DFT results

formula  space group  system  method  remark  result
Nb2CSb  R-3m, No. 166  -  r²SCAN  -  density of states within about 0.4 eV of the Fermi level 0.619 states/eV per atom
Nb2Sn2S7Se  P3m1, No. 156  neutral sulfur-on-tin antisite defect (site 2 of 2), 36-atom cell  r²SCAN  -  density of states within about 0.4 eV of the Fermi level 0.329 states/eV per atom
Cs2TaBr6  Fm-3m, No. 225  neutral native tantalum interstitial, 36-atom cell  r²SCAN  -  density of states within about 0.4 eV of the Fermi level 0.626 states/eV per atom
Ti5O  C2/c, No. 15  neutral titanium vacancy (site 1 of 3), 36-atom cell  GGA-PBEsol  -  density of states within about 0.4 eV of the Fermi level 0.934 states/eV per atom
TiMo3Se7Te  P1, No. 1  -  GFN1-xTB (tight binding)  doubtful: it relaxed to a cell whose proportions differ from the given one's by over 8%  density of states within about 0.4 eV of the Fermi level 0.488 states/eV per atom
Pd3CuGa2  C2/c  Au substituting for Cu, 1 in 4  HSE12s  -  density of states within about 0.4 eV of the Fermi level 0.210 states/eV per atom
Fe2Al3Si  Fd-3m  -  AM05+SOC  -  density of states within about 0.4 eV of the Fermi level 0.597 states/eV per atom
MgRh2Si  P4/mmm, No. 123  neutral rhodium-on-magnesium antisite defect, 32-atom cell  HSEsol  doubtful: a missing or small moment may come from starting with too little spin, or none  density of states within about 0.4 eV of the Fermi level 0.277 states/eV per atom
LaTiGe3  P63/mmc  -  r²SCAN  -  density of states within about 0.4 eV of the Fermi level 0.290 states/eV per atom
Au3Ag2  P4/m, No. 83  -  OFR2  -  density of states within about 0.4 eV of the Fermi level 0.257 states/eV per atom
HfPd  Cmcm, No. 63  -  LDA  -  density of states within about 0.4 eV of the Fermi level 0.732 states/eV per atom
ScRuFe2C  P4/mmm, No. 123  -  GGA-PBEsol  -  density of states within about 0.4 eV of the Fermi level 0.986 states/eV per atom; spin polarisation near the Fermi level -28.86 %; largest spin moment on one atom 0.466 μB
L12 TiAl3  Pm-3m, No. 221  zirconium substituting for titanium, 1 in 8  r2SCAN+D3(BJ)-ATM  -  density of states within about 0.4 eV of the Fermi level 0.496 states/eV per atom
Sr2IrN2  I4/mmm, No. 139  neutral iridium vacancy, 25-atom cell  vdW-DF2  -  density of states within about 0.4 eV of the Fermi level 0.478 states/eV per atom
YSi3  I4/mmm, No. 139  bismuth substituting for yttrium (12-fold site), 1 in 8  r2SCAN+D3(BJ)  -  density of states within about 0.4 eV of the Fermi level 0.355 states/eV per atom
Ta2W3C5  Cm  Mo substituting for W (site 2 of 2), 1 in 9  WC  -  density of states within about 0.4 eV of the Fermi level 0.500 states/eV per atom
Rh3NiZn4  P4/mmm, No. 123  gold substituting for nickel, 1 in 4  GGA-PBEsol  -  density of states within about 0.4 eV of the Fermi level 0.596 states/eV per atom
HfZrNb2N4  P-6m2, No. 187  -  r2SCAN+SOC  -  density of states within about 0.4 eV of the Fermi level 0.363 states/eV per atom
orthorhombic WP2  -  carbon substituting for phosphorus (5-fold site), 4.17% C  HSE06  -  density of states within about 0.4 eV of the Fermi level 0.147 states/eV per atom
SrCa2Ga9  R-3m, No. 166  -  GGA-PBEsol  -  density of states within about 0.4 eV of the Fermi level 0.419 states/eV per atom; highest zone-centre vibration of the computed cell 211.8 cm⁻¹
Zr3AlN  Cmcm, No. 63  hafnium substituting for zirconium (14-fold site), 5.56% Hf  r2SCAN+SOC  -  density of states within about 0.4 eV of the Fermi level 0.542 states/eV per atom
Ba6RhPd2Au  R3, No. 146  -  HSE06  doubtful: the cells may differ in a second way, such as a distortion that only some of them made, so their differences needn't come from the stated change  density of states within about 0.4 eV of the Fermi level 0.522 states/eV per atom
Sc7Ga3N2  Cmmm  neutral Sc vacancy (site 1 of 4), 24-atom cell  r²SCAN  -  density of states within about 0.4 eV of the Fermi level 0.491 states/eV per atom
Ba2Pt3AuGa4  P-4m2, No. 115  -  rev-vdW-DF2  -  density of states within about 0.4 eV of the Fermi level 0.545 states/eV per atom